We ran DFT-PBEsol on a freestanding sheet of HfSSe and found that its electron affinity is 5.03 eV. When a sheet of WMoTe4 is calculated with DFT-PBE, the electron affinity is 3.74 eV. When a freestanding sheet of HfPt3Se8 (ε_biax = +2.4% in plane) is calculated with DFT-PBEsol, the electron affinity is 4.74 eV. We ran PBEsol+U on a freestanding sheet of ZnH2O2 and found that its electron affinity is 1.38 eV. When a sheet of ZrSSe (+3% biaxial strain in its plane) is calculated with WC (remark: doubtful), the electron affinity is 5.02 eV. When a freestanding sheet of GeSb2SeTe3 (ε_biax = +1% in plane) is calculated with DFT-PBEsol (remark: doubtful), the electron affinity is 4.68 eV. We ran HSE06@PBE on a freestanding sheet of antimony triselenide and found that its electron affinity is 4.79 eV. When a freestanding sheet of nickel dioxide is calculated with SCAN, the electron affinity is 7.03 eV. We ran PBE+D3(BJ) on a sheet of In6Se5S (+2% uniaxial strain along a shortest lattice vector) (remark: doubtful) and found that its electron affinity is 4.35 eV. When a freestanding sheet of GeBi2Te4 (ε_biax = +1% in plane) is calculated with DFT-HSE06 (remark: doubtful), the electron affinity is 4.23 eV. We ran DFT-HSE06 on a sheet of GaSb3Te6 (remark: doubtful: the step to a band edge, which was taken from another method's bands, may not hold here) and found that its electron affinity is 4.87 eV. When a freestanding sheet of Bi2O2ClBr is calculated with DFT-HSE06, the electron affinity is 4.33 eV. When a freestanding sheet of tungsten dioxide is calculated with PBE+U, the electron affinity is 4.97 eV. When a sheet of BiPS3 is calculated with DFT-PBEsol, the electron affinity is 5.21 eV. We ran DFT-PBEsol on a freestanding sheet of Sb2Se2Te (remark: doubtful) and found that its electron affinity is 4.77 eV. When a freestanding sheet of PtPI (ε_biax = +1% in plane) is calculated with DFT-PBE (remark: doubtful), the electron affinity is 3.95 eV. We ran DFT-PBE on a sheet of PtO2 and found that its electron affinity is 5.60 eV. We ran HSE06@PBE on a sheet of AlIn4GaTe3Se3 (-1.5% biaxial strain in its plane) (remark: doubtful) and found that its electron affinity is 3.45 eV. We ran DFT-PBEsol on a freestanding sheet of antimony sulfide (uniaxial strain of +1.2% parallel to the shortest primitive vector) and found that its electron affinity is 5.25 eV. We ran DFT-PBE on a sheet of HfTiS2Se2 (+0.8% uniaxial strain along a shortest lattice vector) and found that its electron affinity is 5.39 eV. We ran DFT-HSE06 on a freestanding sheet of WSTe (remark: doubtful) and found that its electron affinity is 2.83 eV. When a freestanding sheet of SnGeHf2O6 is calculated with DFT-r2SCAN (remark: doubtful), the electron affinity is 2.66 eV. We ran HSE06@PBE on a freestanding sheet of ordered PbS0.5Se0.5 (remark: doubtful) and found that its electron affinity is 2.86 eV. We ran PBE+D3(BJ) on a freestanding sheet of zinc dichloride (ε_biax = -1% in plane) and found that its electron affinity is 3.15 eV. We ran DFT-PBEsol on a freestanding sheet of YTeI (same cell size and shape as BiTeI) (remark: doubtful) and found that its electron affinity is 4.27 eV. When a freestanding sheet of lead(II) sulfide is calculated with HSE06@PBE, the electron affinity is 2.59 eV. When a freestanding sheet of molybdenum ditelluride is calculated with HSE06@PBE, the electron affinity is 3.40 eV. When a sheet of SnSe2 (+2.4% uniaxial strain in its plane, at right angles to a shortest lattice vector) is calculated with DFT-r2SCAN, the electron affinity is 5.43 eV. We ran DFT-PBEsol on a freestanding sheet of ordered Bi2Te1.5Se1.5 (ε_biax = +2.25% in plane) and found that its electron affinity is 5.18 eV. We ran DFT-HSE06 on a sheet of SnO2 (+2% uniaxial strain in its plane, at right angles to a shortest lattice vector) and found that its electron affinity is 5.24 eV. We ran DFT-PBEsol on a freestanding sheet of TiPtS2Se2 (same cell size and shape as SnPtS2Se2) (remark: doubtful) and found that its electron affinity is 5.18 eV. We ran HSE06@PBE on a freestanding sheet of CaZnCl4 and found that its electron affinity is 3.45 eV.